| Formula | Symmetry | Functional | Result |
|---|---|---|---|
| tetragonal CNTi2 | I4_1/amd | PBEsol | logarithmic mean energy of the phonons that couple 45.1 meV; London penetration depth without defects 42 nm; coherence length without defects 857 nm; product of λ and the phonons' mean square energy 1134 meV² |
| cubic GeLi2Pt | F-43m | PBEsol | logarithmic mean energy of the phonons that couple 11.9 meV; London penetration depth without defects 33 nm; coherence length without defects 646 nm; spread of the superconducting gap over the Fermi surface 20 %; product of λ and the phonons' mean square energy 231 meV² |
| cubic PtSbTe | P2_13 | PBEsol | logarithmic mean energy of the phonons that couple 9.5 meV; London penetration depth without defects 61 nm; coherence length without defects 525 nm; spread of the superconducting gap over the Fermi surface 109 %; product of λ and the phonons' mean square energy 72 meV² |
| SrRh3Ga2 | P6/mmm | PBEsol | logarithmic mean energy of the phonons that couple 10.4 meV; London penetration depth without defects 49 nm; coherence length without defects 188 nm; spread of the superconducting gap over the Fermi surface 164 %; product of λ and the phonons' mean square energy 106 meV² |
| rhombohedral Ca2HfN4Ta | R-3m | PBEsol | logarithmic mean energy of the phonons that couple 18.7 meV; London penetration depth without defects 80 nm; coherence length without defects 42 nm; spread of the superconducting gap over the Fermi surface 19 %; product of λ and the phonons' mean square energy 966 meV² |
| SrBeSi | P-6m2 | PBEsol | logarithmic mean energy of the phonons that couple 25.4 meV; London penetration depth without defects 82 nm; coherence length without defects 1947 nm; spread of the superconducting gap over the Fermi surface 129 %; product of λ and the phonons' mean square energy 465 meV² |
| orthorhombic P2TaTiZr2 | Immm | PBEsol | logarithmic mean energy of the phonons that couple 21.5 meV; product of λ and the phonons' mean square energy 233 meV²; thermodynamic critical field at 0 K 0 mT |
| PtTeSe | P3m1 | PBEsol | logarithmic mean energy of the phonons that couple 13.5 meV; product of λ and the phonons' mean square energy 74 meV² |